Crystal  Case  Functional  Remark  O 1s binding energy (referenced to the vacuum level of the adsorbate-free surface, calibrated to one measured line) [eV]  O 1s core-level shift with respect to the substrate line [eV]
hydroxylated ($\bar{1}$11) surface of monoclinic HfO$_{2}$ with 2.3 terminal and 2.3 bridging OH groups per nm²  surface O atom (bonded to Hf, and to Hf of the adsorbate; accepting an H bond from O; 0.2 Å above the adsorbate-free surface's top heavy atom) beside the adsorbed product of the step (O)2Hf(NMe2)2* + H2O → (O)2Hf(NMe2)(OH)* + HNMe2 (earlier: Hf(NMe2)4 binds at O-H and loses NMe2 as HNMe2, then the grafted group loses NMe2 as HNMe2 to another O-H), θ = 0.76 nm⁻²  HSE06 ΔSCF on r2SCAN+rVV10 geometries  its lab check passed, but had no case like this; the product may have lower forms  534.33  -0.86
amorphous SiO2 with 4.1 OH per nm²  surface O atom (bonded to Si, and to C of the adsorbate; 2.2 Å below the adsorbate-free surface's top heavy atom) beside reacted benzaldehyde (inserted into a surface Si-O bond), coverage 0.69 per nm²  PBEsol ΔSCF on r2SCAN+rVV10 geometries  its lab check passed, but had no case like this; one small patch, and a learned potential made the glass; the surface is metastable, as it has a lower form; other products may be lower  538.13  -0.03
a-Al$_{2}$O$_{3}$ (7.2 OH/nm²)  surface O atom (bonded to 3 Al; accepting an H bond from O; 2.9 Å below the adsorbate-free surface's top heavy atom) beside intact adsorbed TiI4, θ = 0.90 nm⁻²  PBEsol ΔSCF on r2SCAN+rVV10 geometries  its lab check passed, but had no case like this; one small patch, and a learned potential made the glass; the surface is metastable, as it has a lower form; partly dissociated, with a bond stretched by over 18%; a bond of the surface opens  536.00  -0.04